First-principles data

Li₃CdZn₂In₃As₃P₃ (Pmm2), carriers: both / HSE06 / HSE06 electron effective mass along the lightest direction 0.08 m_e / maximum eigenvalue of the electron effective mass tensor at the HSE06 level 0.10 m_e / electron density-of-states effective mass (HSE06) 0.08 m_e / assured m*_DOS,e (HSE06) 0.08 m_e / n-type Fermi surface complexity factor Nv*K* from HSE06 0.9 / assured HSE06 conduction-band complexity factor 0.9
InGeSe₃ (R3̄), carriers: electrons / HSE06 / HSE06 electron effective mass along the lightest direction 0.13 m_e / maximum eigenvalue of the electron effective mass tensor at the HSE06 level 0.24 m_e / assured m*_DOS,e (HSE06) 0.15 m_e / n-type Fermi surface complexity factor Nv*K* from HSE06 1 / assured HSE06 conduction-band complexity factor 1 / minimum same-k energy spacing from the lowest conduction band to the next near the conduction band minimum in HSE06 1.12 eV
MgCdZn₂Te₄ (Pm), carriers: both / HSE06 / HSE06 electron effective mass along the lightest direction 0.13 m_e / maximum eigenvalue of the electron effective mass tensor at the HSE06 level 0.17 m_e / assured m*_DOS,e (HSE06) 0.14 m_e / n-type Fermi surface complexity factor Nv*K* from HSE06 0.9 / assured HSE06 conduction-band complexity factor 0.9 / minimum same-k energy spacing from the lowest conduction band to the next near the conduction band minimum in HSE06 0.82 eV
HgPtTe₂Cl₂ (P3₁21), carriers: electrons / HSE06 / HSE06 electron effective mass along the lightest direction 0.25 m_e / maximum eigenvalue of the electron effective mass tensor at the HSE06 level 0.58 m_e / electron density-of-states effective mass (HSE06) 0.92 m_e / assured m*_DOS,e (HSE06) 0.79 m_e / n-type Fermi surface complexity factor Nv*K* from HSE06 5.2 / assured HSE06 conduction-band complexity factor 3.9
CuTeBr (P4122), carriers: electrons / HSE06 / HSE06 electron effective mass along the lightest direction 0.55 m_e / maximum eigenvalue of the electron effective mass tensor at the HSE06 level 0.61 m_e / assured m*_DOS,e (HSE06) 0.51 m_e / n-type Fermi surface complexity factor Nv*K* from HSE06 0.8 / assured HSE06 conduction-band complexity factor 0.8 / minimum same-k energy spacing from the lowest conduction band to the next near the conduction band minimum in HSE06 0.24 eV
CdZnSe₂ (I4̄2d), carriers: both / HSE06 / HSE06 electron effective mass along the lightest direction 0.13 m_e / maximum eigenvalue of the electron effective mass tensor at the HSE06 level 0.13 m_e / electron density-of-states effective mass (HSE06) 0.12 m_e / assured m*_DOS,e (HSE06) 0.12 m_e / n-type Fermi surface complexity factor Nv*K* from HSE06 0.9 / assured HSE06 conduction-band complexity factor 0.9
SnICl (Pmn21), carriers: electrons / HSE06 / HSE06 electron effective mass along the lightest direction 0.42 m_e / maximum eigenvalue of the electron effective mass tensor at the HSE06 level 1.65 m_e / assured m*_DOS,e (HSE06) 1.23 m_e / n-type Fermi surface complexity factor Nv*K* from HSE06 2.2 / assured HSE06 conduction-band complexity factor 2.2 / minimum same-k energy spacing from the lowest conduction band to the next near the conduction band minimum in HSE06 0.00 eV
inverse perovskite Sr₃GeO (Pnma), carriers: both / HSE06 / HSE06 electron effective mass along the lightest direction 0.15 m_e / maximum eigenvalue of the electron effective mass tensor at the HSE06 level 0.45 m_e / electron density-of-states effective mass (HSE06) 0.28 m_e / assured m*_DOS,e (HSE06) 0.28 m_e / n-type Fermi surface complexity factor Nv*K* from HSE06 1.1 / assured HSE06 conduction-band complexity factor 1.1